Computed values

HfVF6 (space group Fm-3m)
functional: PBEsol+SOC
largest local spin magnetic moment μ_spin: 2.629 Bohr magnetons
largest single-atom μ_orb (magnitude): 0.055 Bohr magnetons

VPb2Br6 (space group C2/m), on the lattice of VPb2I6
functional: r2SCAN+rVV10
largest local spin magnetic moment μ_spin: 2.715 Bohr magnetons

spinel nickel germanate, at 4 GPa
functional: r2SCAN+rVV10
largest local spin magnetic moment μ_spin: 1.671 Bohr magnetons
experimental value: Ni2GeO4 (cubic, Fd-3m) at ambient pressure: ordered moment 2.2 μB (for Ni, 4.2 K)

YTiBr2Cl4 (space group P1)
functional: r2SCAN+D3(BJ)-ATM
largest local spin magnetic moment μ_spin: 0.866 Bohr magnetons
energy of mixing ΔE_mix (reference states: YBrCl2 and TiBrCl2, both in space group P1): 10.89 meV atom⁻¹

CoP2O6 (space group P-31m), on the lattice of CoAs2O6
functional: EV93
largest local spin magnetic moment μ_spin: 2.704 Bohr magnetons

rhombohedral MgMnC2O6 (space group R-3, No. 148), (10-10) plane strained biaxially by -1.5%, remaining dimensions unchanged
functional: DFT-r2SCAN
largest local spin magnetic moment μ_spin: 4.422 Bohr magnetons
strain energy: 3.768 meV atom⁻¹
⟨σ∥⟩ (tension positive): -4.287 GPa

triclinic AgMnAlTe3 (space group P1, No. 1)
functional: DFT-HSE06
largest local spin magnetic moment μ_spin: 4.462 Bohr magnetons

monoclinic CuAuF4 (space group C2/m, No. 12)
functional: rVV10
remark: doubtful: two programs disagree under rVV10
largest local spin magnetic moment μ_spin: 0.544 Bohr magnetons
energy of mixing ΔE_mix (reference states: AuF2 and CuF2, both in space group Cmce): -0.672 meV atom⁻¹

NaLaVO4 (space group P4/nmm)
functional: HSE12
remark: not the ground state
largest local spin magnetic moment μ_spin: 0.774 Bohr magnetons

trigonal MoHgInF6 (space group P312, No. 149)
functional: DFT-HSE06
remark: doubtful: two programs disagree under PBEsol
largest local spin magnetic moment μ_spin: 0.626 Bohr magnetons

rhombohedral LiFeF6 (space group R-3, No. 148)
functional: DFT-PBEsol
remark: doubtful: two programs disagree under PBEsol
largest local spin magnetic moment μ_spin: 2.218 Bohr magnetons

cubic FeIr7 (space group Fm-3m, No. 225), at 20 GPa
functional: DFT (LDA)
remark: not the ground state
largest local spin magnetic moment μ_spin: 0.000 Bohr magnetons
spin polarisation near the Fermi level: 10.62 %

monoclinic Ca5VO6 (space group C2/m, No. 12), [010] axis strained uniaxially by +1%
functional: r2SCAN+D3(BJ)
remark: not the ground state
largest local spin magnetic moment μ_spin: 2.416 Bohr magnetons

tetragonal CsRb2MnO4 (space group I-4, No. 82)
functional: PBEsol+SOC
largest local spin magnetic moment μ_spin: 1.569 Bohr magnetons
largest single-atom μ_orb (magnitude): 0.034 Bohr magnetons

monoclinic Fe2P2O7 (ferrous pyrophosphate) (space group C2/m, No. 12)
functional: PBEsol+SOC
largest local spin magnetic moment μ_spin: 3.599 Bohr magnetons
largest single-atom μ_orb (magnitude): 0.034 Bohr magnetons

LiSrCuF6 (space group P312)
functional: PBEsol+SOC
largest local spin magnetic moment μ_spin: 1.081 Bohr magnetons
largest single-atom μ_orb (magnitude): 0.095 Bohr magnetons